Simulation summary

Q: What does SG4 give for Sn substituting for Ti (site 1 of 3) in Hf4Ti3CN6 (space group R3m) (16.7% Sn)?
A: The DOS within ~0.4 eV of E_F is 0.300 states/eV per atom.

Task: estimate the r2SCAN-L result for CuPd₈La₃ (space group Cm).
Answer: DOS within ~0.4 eV of E_F 0.429 states/eV per atom

Task: estimate the r²SCAN result for InCuAg₄ (110) (space group P4/mmm) (6.3 Å film).
Answer: surface energy per unit area 0.94 J/m2

Q: What does WC give for FeCo (space group P-6m2)?
A: The DOS within ~0.4 eV of E_F is 1.820 states/eV per atom.

Q: What does PET-OMat-S (machine-learned potential) give for InCu₂Ag₂ (10-11) (space group R-3m) (10.0 Å film)?
A: The surface energy per unit area is 0.44 J/m2.

Task: estimate the r²SCAN result for lithium zinc phosphate (100) (space group I-4) (9.5 Å film).
Answer: surface energy per unit area 0.75 J/m2

Task: estimate the r²SCAN result for palladium at the silicon position (PdSi) in dizirconium silicide (space group I4/mcm) (1 in 8).
Answer: length of lattice vector a 6.618 angstrom, length of lattice vector c 5.350 angstrom, mean dopant-site bond length (CN = 10) 2.824 angstrom and volumetric strain based on volume per atom 0.645 %

Q: What does GGA-PBEsol give for Sn₂Au₉Ba₃ (space group C2/m)?
A: The DOS within ~0.4 eV of E_F is 0.358 states/eV per atom.

Task: estimate the r²SCAN result for a neutral missing arsenic atom (VAs) (3-fold site) in arsenic triselenide (space group C2/m) (30-atom cell, As-rich) (remark: doubtful: it includes the strain energy of another functional's geometry).
Answer: formation enthalpy 1.96 eV

Q: What does LDA give for BaRhBiO6 (space group P312)?
A: The magnetization M is 0.22 Bohr magnetons per atom.

Task: estimate the r2SCAN+D3(BJ) result for GaAuS₂ (space group R-3m).
Answer: theoretical direct gap E_g,dir 1.806 eV

Task: estimate the HSE result for lead at the calcium position (PbCa) in scheelite calcium tungstate (12.5% Pb).
Answer: length of lattice vector a 5.294 angstrom, length of lattice vector c 11.50 angstrom, mean dopant-site bond length (CN = 8) 2.580 angstrom and volumetric strain based on volume per atom 2.045 %